Computed values

solid Zr(C7H13N2)2(NEt2)2 (C7H13N2 has SMILES CN=C(C)C=C(C)[N-]C), molecular crystal, space group P21/c, 4 formula units per primitive cell
functional: PBE0-D4//rev-vdW-DF2
remark: the same calculation in rev-vdW-DF2 missed its lab check on differences between like compounds
E_sub (no ZPE or thermal corrections): 119.5 kJ/mol
approximate solid-to-gas enthalpy change at 298 K (static energy change − 2RT): 114.5 kJ/mol
D4 contribution to ΔE_sub (static): 140.6 kJ/mol

free pair of neutral scandium and xenon atoms, for the lowest-energy unrestricted determinant found
functional: scalar-relativistic ωB97M-V
remark: unlike r2SCAN's
difference between the numbers of majority- and minority-spin electrons at 1 Å: 1
difference between the numbers of majority- and minority-spin electrons at 1.2 Å: 3

InN (P63mc), Frank–Shockley partial, Burgers vector 1/6⟨2-203⟩, line along ⟨11-20⟩, fault plane (0001), lowest core structure found, dipole array with cores 15 Å apart
functional: LAK on r2SCAN geometries
remark: the same calculation in HSE06 missed its lab check; the cell has little or no gap, so it may not be converged; bands overlap or are partly filled
energy of the highest occupied state above the bulk valence band maximum, taken over both cores, for a bulk band gap of 0.23 eV: 1.00 eV
lowest unoccupied state above the bulk valence band maximum, over both dislocation cores, for a bulk band gap of 0.23 eV: 1.10 eV

the gas-phase dissociative electron attachment e⁻ + PH2 → PH + H⁻
functional: B2GP-PLYP-D3(BJ)//ωB97X-D3(BJ)
remark: not checked against measurements
thermodynamic energy threshold E_thr at 0 K: 2.68 eV

AlSb (F4̄3m, No. 216), P-on-Al substitution
functional: r2SCAN+rVV10 with HSE06 band edges
maximum stable charge state: 2 e
lowest value of q among the stable charge states: -1 e

amorphous indium gallium zinc oxide with an atomic ratio of In:Ga:Zn = 2:2:1, O atom (bonded to 1 In and 2 Ga; 3.12 Å from the defect) at interstitial H (charge +1; as a hydroxyl; nearest metals Ga at 2.4 Å, In at 2.6 Å, In at 2.7 Å, In at 3.0 Å and Ga at 3.3 Å)
functional: r2SCAN
remark: not checked against measurements; a learned potential made the glass; includes a lasting rearrangement of the glass; without the cell's charged background, about 0.2 eV higher per unit of positive charge; with the core hole its sign may differ
initial-state ΔBE(O 1s) vs. the O mean in the defect-free film: 0.10 eV
O 1s BE shift (initial state only, same atom, defective minus pristine): -0.07 eV

a-SiO₂ with a surface OH coverage of 4.1 per nm², reaction O-H* + Ru(EtCp)2 → O-Ru(EtCp)* + EtCpH (Ru(EtCp)2 = bis(ethylcyclopentadienyl)ruthenium) at a full inhibitor layer of CF3COOH (bound by CF3COOH + OH* → C2O2F3* + H2O; 3.4 per nm²), less one molecule per cell,, 1.45 nm² slab cell, gas phase at 10 Pa
functional: transition-state theory on ωB97M-V//r2SCAN+rVV10
remark: not checked against measurements; an unconfirmed saddle; one patch of a glass that a learned potential made; the slab has a lower form; with estimated vibrations
Arrhenius activation energy of the surface reaction starting from the adsorbed state at 250 °C: 2.85 eV
log10(k/s⁻¹) from the adsorbed state at 250 °C: -16.4
decadic logarithm of the reverse reaction rate constant, k in s⁻¹, at 250 °C: 6.1
log10 of the reactive sticking coefficient at 250 °C: -26.7

adlayer of COD on Cu(111), 0.9 nm² cell, cod: 1,5-cyclooctadiene
functional: rev-vdW-DF2
remark: not checked against measurements; at best metastable in rev-vdW-DF2; a forced packing, past saturation
average adsorption energy per adsorbate at a coverage of 4.4 nm⁻² (negative if bound): 1.55 eV